Pt2P3N (P2_1, no. 4) by optB86b-vdW → calculated band gap 0.27 eV
magnesium phosphide (Mg3P2) (P-3m1, no. 164) by HSE → calculated band gap 1.86 eV; vs measured: Mg3P2 (Ia-3): band gap = 1.6 eV (approximate value)
Li5BiF8 (C2/m, no. 12) by WC → calculated band gap 4.68 eV
YGaH6 (R-3m, no. 166), under biaxial strain of +2% in the (0001) plane by HSE → calculated band gap 0.00 eV